{"formula": "monoclinic Mn3Cr3O8", "sg": "C2/m", "xc": "r²SCAN+U shifted to the HSE06 gap", "static refractive index n(0)": 2.10, "optical dielectric constant": 4.42, "refractive index at 589 nm": 2.17, "long-wavelength birefringence": 0.075, "birefringence at 589 nm": 0.082, "direct-transition absorption onset at α = 1 × 10⁴ cm⁻¹ [eV]": 2.74}